DFT results

monoclinic TmCuW$_{2}$O$_{8}$ (P2/c) was studied in HSE06, where its crystallographic density D$_{x}$ equals 8.27 g/cm³ and its ΔE vs. competing phases equals 50 meV per atom.

monoclinic Cd$_{2}$SbBr$_{2}$ (P2$_{1}$/c) was studied in HSE06, where its calculated smallest direct gap equals 1.60 eV and its calculated E$_{g}$^SOC equals 1.50 eV.

monoclinic CoW$_{3}$N$_{6}$ (Cm) was studied in r2SCAN, where its net spin moment equals 0.00 Bohr magnetons per atom.

Within the study of a defect in HSE06 (with r²SCAN's lattice and size correction), hydrogen at an interstitial site in tetragonal AgZn$_{2}$AlTe$_{4}$ (I$\bar{4}$) is found to have a donor level below the CBM (HSE06) of 0.88 eV, a defect acceptor ionization energy E$_{A}$ − E$_{V}$ calculated with HSE06 of 0.99 eV, a depth of the deepest CTL from the closest band edge (HSE06 hybrid functional) of 0.88 eV and a HSE06 formation energy of H_i⁺ at the VBM (H$_{2}$ gas reference) of 1.07 eV.